With r2SCAN meta-GGA, we obtain for an In atom (with a share of the trapped electrons; neighbours O at 2.09, 2.18, 2.19 and 2.43 Å; nearest metal Zn at 2.64 Å; 1.78 Å from the defect) at an O vacancy holding one H (charge -1; as H on metal; the missing O was bonded to 2 In, 1 Ga and 1 Zn; nearest metals Zn at 1.8 Å, In at 1.8 Å, Zn at 2.5 Å, In at 2.7 Å and In at 3.5 Å) in amorphous In-Ga-Zn oxide (In:Ga:Zn = 4:1:1) (remark: such values missed their lab check, which had only other elements; a learned potential made the glass; it may ionize in a larger cell; metals trap two of the electrons, and in HSE06 such forms are almost never as stable as charge +1) a QCC C_Q for In-115 of -258 MHz and an asymmetry parameter of the nuclear quadrupole interaction of 0.71.

With B2GP-PLYP-D3(BJ)//ωB97X-D3(BJ), we obtain for the gas-phase dissociative ionization e⁻ + AlMe2(NCO) → AlMe2 + NCO⁺ + 2 e⁻ (remark: not checked against measurements) a thermodynamic energy threshold E_thr at 0 K of 17.28 eV.

With GGA-PBEsol, we obtain for the Ir adatom on fcc Ir(311) (bigger slab supercell, 165 atomic sites, without reconstruction) (remark: the same calculation in r2SCAN missed its lab check) an Em∥, migration barrier in the [0-11] direction of 1.05 eV and a migration barrier perpendicular to [0-11] of 1.80 eV.

With r2SCAN meta-GGA, we obtain for the 14 O atoms (those within 4 Å of the defect) at an O vacancy holding one H (charge +1; as H on metal; the missing O was bonded to 3 In; nearest metals In at 1.9 Å, In at 2.2 Å, In at 2.3 Å, Ga at 2.9 Å and Ga at 3.5 Å) in amorphous InGaZnO4 (cooled at 3 K/ps) (remark: not checked against measurements; a learned potential made the glass; without the cell's charged background, about 0.2 eV higher per unit of positive charge) an average initial-state O 1s BE shift vs. the same atoms in the defect-free cell of 0.15 eV.

With HISS, we obtain for V_O near the SiO2/Si(001) interface, model 2 (1.4 Å into the Si from interface 1, total charge +1, reaction: Si-H-Si → Si-Si + H on a nearby anion) (remark: one path at one site in one model; not checked against measurements) a forward barrier height of 1.89 eV, an ETS − EFS of 1.31 eV and a reaction energy (negative = exothermic) of 0.58 eV.

Calculations on one impact of a neutral 36 eV Ar atom on graphite cut parallel to the (0001) plane (target at 0 K, bombarded at normal incidence, line of incidence 0.70 and 0.72 Å from two C atoms in the top surface plane, depth zero at the highest host atom, negative on the vacuum side) with r2SCAN molecular dynamics (remark: one trajectory, not a mean) yield a projectile kinetic energy at 1 fs of 36.02 eV, a projectile kinetic energy at 5.9 fs of 35.67 eV, a projectile kinetic energy at 10.9 fs of 32.89 eV, a projectile kinetic energy at 16.4 fs of 21.83 eV, a projectile kinetic energy at 19 fs of 14.79 eV and a projectile kinetic energy at 25.4 fs of 3.74 eV.

Calculations on interstitial H in amorphous In2O3 (180-atom sample no. 6) with HISS (remark: a learned potential made the glass; the activation energy is too high, to judge by measurements; the highest saddle's energy is only estimated) yield a long-range migration barrier from the lowest-energy site, charge state +1 of 1.52 eV.

With r2SCAN meta-GGA, we obtain for W on Ga's site with added H near the interface of amorphous Al2O3 on amorphous InGaZnO4 (0.5 Å into the amorphous InGaZnO4 from interface 1) (remark: one site in one model; shallow levels aren't counted; the passivant doesn't stay bonded at the defect; includes a wider rearrangement of the stack) a stable defect charge from VBM to CBM of amorphous InGaZnO4 of 4 e.